Task: estimate the PBEsol+DMFT result for HfVS₂Te₂ (No. 10).
Answer: maximum long-time d-shell magnetic moment in the paramagnetic phase 1.468 Bohr magnetons and instantaneous d-shell moment (maximum over sites) 2.172 Bohr magnetons

Q: What does PBEsol+DMFT give for ScFeSi (No. 129)?
A: The maximum long-time d-shell magnetic moment in the paramagnetic phase is 0.250 Bohr magnetons, the instantaneous d-shell moment (maximum over sites) is 1.659 Bohr magnetons and the quasiparticle mass renormalization is 1.238.

Q: What does PBEsol+DMFT give for neutral V_Pt in D019 Co₃Pt (24 atoms per supercell)?
A: The maximum long-time d-shell magnetic moment in the paramagnetic phase is 1.119 Bohr magnetons and the instantaneous d-shell moment (maximum over sites) is 1.740 Bohr magnetons.

Q: What does PBEsol+DMFT give for Mn₆Ge₂P (No. 189)?
A: The maximum long-time d-shell magnetic moment in the paramagnetic phase is 3.045 Bohr magnetons and the instantaneous d-shell moment (maximum over sites) is 3.308 Bohr magnetons.

Task: estimate the PBEsol+DMFT result for CrMn₂Ni (No. 123).
Answer: maximum long-time d-shell magnetic moment in the paramagnetic phase 1.814 Bohr magnetons, instantaneous d-shell moment (maximum over sites) 2.644 Bohr magnetons and quasiparticle mass renormalization 3.152

Task: estimate the PBEsol+DMFT result for Y₂VRh₃ (No. 166).
Answer: maximum long-time d-shell magnetic moment in the paramagnetic phase 0.401 Bohr magnetons, instantaneous d-shell moment (maximum over sites) 1.941 Bohr magnetons and quasiparticle mass renormalization 1.254

Task: estimate the PBEsol+DMFT result for Al_Zn in Ir₂CoZn (No. 8) (1-in-9 replacement).
Answer: maximum long-time d-shell magnetic moment in the paramagnetic phase 0.977 Bohr magnetons and instantaneous d-shell moment (maximum over sites) 1.677 Bohr magnetons

Task: estimate the PBEsol+DMFT result for Y₄Ru₂Ag (No. 166).
Answer: maximum long-time d-shell magnetic moment in the paramagnetic phase 0.039 Bohr magnetons, instantaneous d-shell moment (maximum over sites) 1.448 Bohr magnetons and quasiparticle mass renormalization 1.029